DFT results

crystal	space group	measured	functional	result
trigonal BiTiTaO6	P-31c	-	r2SCAN	modulus of rigidity 72.1 GPa; E 187 GPa; Poisson's ratio ν 0.30; ρ 7.60 g/cm3; bulk modulus under hydrostatic loading 147 GPa; universal anisotropy index (5G_V/GR + KV/KR − 6) 0.69
orthorhombic Sr3Ru2Sn7	Cmmm	-	r2SCAN	bare Drude plasma energy 3.18 eV; minimum unscreened plasma energy over polarizations 2.18 eV; lowest bulk plasmon energy 12.83 eV; plasmonic figure of merit −ε′/ε″ at 633 nm 0.17; solar absorptivity of the opaque material 44 %; visible transmittance T_vis at a film thickness of 10 nm 35 %
CuGaSe2	P3m1	CuGaSe2 (I-42d): formation enthalpy -316.6 kJ/mol	r2SCAN	enthalpy of formation -0.48 eV per atom
tetragonal Tl4SnS3	P4/ncc	-	r2SCAN+rVV10 shifted to the HSE06 gap	calculated optical absorption onset relative to Eg 0.68 eV; lowest photon energy with direct absorption coefficient α_dir ≥ 10 μm⁻¹ 1.89 eV; α at 589 nm (direct transitions only) 11 per μm; photovoltaic efficiency limit of a 0.5 μm film from direct optical transitions 15.6 %